DFT results

Task: estimate the GGA-PBEsol result for the neutral V<sub>Zr</sub> defect in rock-salt zirconium nitride (N-rich environment, 54 atoms per supercell) (remark: doubtful).
Answer: E<sub>f</sub> -0.3 eV

Q: What does GGA-PBE give for the S<sub>Br</sub> defect in tetragonal PbFBr (space group P4/nmm, #129) (1/8 substitution) (remark: doubtful: it includes the strain energy of another functional's geometry)?
A: The substitution energy is 2.4 eV.

Task: estimate the GGA-PBEsol result for a (111) film of MgAg3 (about 7 Å thick, with Cd for the outermost Mg).
Answer: vacuum work function 4.5 eV

Task: estimate the r²SCAN result for the (001) surface of cubic PdAs<sub>2</sub> (palladium diarsenide) (space group Pa-3, #205) (slab thickness = 9.0 Å).
Answer: vacuum work function 5.1 eV